Calculations on Bi on In's site in zinc-blende InSb in F-43m with r²SCAN+rVV10 yield a net atomic charge of Bi from Bader analysis, defect charge state +1 of 0.31 e.
With r²SCAN+rVV10, we obtain for a bismuth-on-selenium substitution in 2H-molybdenum diselenide a net atomic charge of Bi from Bader analysis, defect charge state 0 of 0.28 e and a net atomic charge of Bi from Bader analysis, defect charge state -1 of 0.14 e.
Calculations on Bi on Ta's site in ferroelectric LiTaO3 in R3c with DFT-r2SCAN (remark: this charge state isn't settled) yield a net atomic charge of Bi from Bader analysis, defect charge state +2 of 2.57 e.
With DFT-r2SCAN, we obtain for a bismuth-on-sulfur substitution in zinc-blende ZnS a net atomic charge of Bi from Bader analysis, defect charge state +2 of 0.21 e, a net atomic charge of Bi from Bader analysis, defect charge state +1 of -0.09 e, a net atomic charge of Bi from Bader analysis, defect charge state 0 of -0.36 e and a net atomic charge of Bi from Bader analysis, defect charge state -1 of -0.60 e.